- 3C-SiC [F4̄3m, no. 216], pair made of a C-on-Si antisite defect and a P dopant on a Si site, 3C polytype, charge +1, Cs symmetry, local vibrational mode: the 3rd highest of 6, mostly of atoms other than the defect's C and P, in a phonon gap: PBEsol at r2SCAN's lattice (remark: its lab check passed, but had no case like this) vibrational frequency in the harmonic approximation 713 cm^-1
- zinc-blende GaP, Sn dopant on a P site, total magnetic moment 1 μB for q = 0 and 0 μB for q = -1: HSE06 + one-dimensional multiphonon theory (remark: from an extrapolated curve; other routes probably dominate; such values missed their lab check badly, and real capture can be far faster) σ_p(T = 300 K) for direct multiphonon capture of a hole at a defect of charge -1 1.8e-15 cm², σ_p(T = 150 K) for direct multiphonon capture of a hole at a defect of charge -1 5.6e-16 cm², σ_p(T = 450 K) for direct multiphonon capture of a hole at a defect of charge -1 4.3e-15 cm², direct multiphonon rate coefficient for hole capture at T = 300 K into the defect with initial charge q = -1 2.5e-08 cm³/s, apparent activation energy E_σ for hole capture at charge -1, from the cross-section near 300 K 0.06 eV